{"compound": "Nb₅RuPt₄", "space_group": "P4/mmm", "method": "DFT-r2SCAN", "average partial charge on niobium by Bader partitioning [e]": 1.10, "average partial charge on ruthenium by Bader partitioning [e]": -0.99, "average partial charge on platinum by Bader partitioning [e]": -1.12}
{"compound": "Eu6AsO12", "space_group": "R-3", "method": "DFT-r2SCAN", "average partial charge on europium by Bader partitioning [e]": 2.08, "average partial charge on arsenic by Bader partitioning [e]": 2.80, "average partial charge on oxygen by Bader partitioning [e]": -1.27}
{"compound": "BiCu(PO₄)₂", "space_group": "P2₁/m", "method": "r2SCAN+U", "average partial charge on bismuth by Bader partitioning [e]": 2.31, "average partial charge on copper by Bader partitioning [e]": 1.36, "average partial charge on phosphorus by Bader partitioning [e]": 3.86, "average partial charge on oxygen by Bader partitioning [e]": -1.42}
{"compound": "Ca12PtZn6", "space_group": "Im-3", "method": "DFT-r2SCAN", "average partial charge on calcium by Bader partitioning [e]": 1.19, "average partial charge on platinum by Bader partitioning [e]": -3.86, "average partial charge on zinc by Bader partitioning [e]": -1.75}
{"compound": "CaZnPb", "space_group": "P6₃mc", "method": "DFT-r2SCAN", "average partial charge on calcium by Bader partitioning [e]": 1.36, "average partial charge on zinc by Bader partitioning [e]": -0.27, "average partial charge on lead by Bader partitioning [e]": -1.09}
{"compound": "LiMnO₂ (lithium manganese(III) oxide)", "space_group": "Pmmn", "method": "r2SCAN+U", "average partial charge on lithium by Bader partitioning [e]": 0.91, "average partial charge on manganese by Bader partitioning [e]": 1.77, "average partial charge on oxygen by Bader partitioning [e]": -1.34}
{"compound": "SrCu2AlS4", "space_group": "I-42m", "method": "DFT-r2SCAN", "average partial charge on strontium by Bader partitioning [e]": 1.55, "average partial charge on copper by Bader partitioning [e]": 0.61, "average partial charge on aluminum by Bader partitioning [e]": 2.35, "average partial charge on sulfur by Bader partitioning [e]": -1.28}
{"compound": "Ti2CoGa2", "space_group": "I41/amd", "method": "DFT-r2SCAN", "average partial charge on titanium by Bader partitioning [e]": 1.24, "average partial charge on cobalt by Bader partitioning [e]": -1.13, "average partial charge on gallium by Bader partitioning [e]": -0.68}
{"compound": "TaMoB₃", "space_group": "Cmcm", "method": "DFT-r2SCAN", "average partial charge on tantalum by Bader partitioning [e]": 1.58, "average partial charge on molybdenum by Bader partitioning [e]": 0.74, "average partial charge on boron by Bader partitioning [e]": -0.77}
{"compound": "FeCo₇Rh₂", "space_group": "P1̄", "method": "DFT-r2SCAN", "average partial charge on iron by Bader partitioning [e]": 0.39, "average partial charge on cobalt by Bader partitioning [e]": 0.10, "average partial charge on rhodium by Bader partitioning [e]": -0.56}
{"compound": "Ba₂Ni₃Fe₈Sb₂O₂₂", "space_group": "C2/m", "method": "r2SCAN+U", "average partial charge on barium by Bader partitioning [e]": 1.63, "average partial charge on nickel by Bader partitioning [e]": 1.31, "average partial charge on iron by Bader partitioning [e]": 1.90, "average partial charge on antimony by Bader partitioning [e]": 3.02, "average partial charge on oxygen by Bader partitioning [e]": -1.29}
{"compound": "Ga₂Al₂As₂O₉", "space_group": "Pbam", "method": "DFT-r2SCAN", "average partial charge on gallium by Bader partitioning [e]": 2.00, "average partial charge on aluminum by Bader partitioning [e]": 2.59, "average partial charge on arsenic by Bader partitioning [e]": 1.84, "average partial charge on oxygen by Bader partitioning [e]": -1.43}